Calculated properties

bismuth tungsten oxide (Bi2W3O12) in C2/c | HSE06 hybrid DFT | V/N: 14.7 Å3/atom
tantalum tungsten sulfide (Ta3WS8) in Cm | r2SCAN+rVV10 | theoretical density: 7.10 g/cc | energy above the convex hull of competing phases: 1 meV atom⁻¹ | E_coh: 5.97 eV per atom | DOS at the Fermi level: 0.23 per eV per atom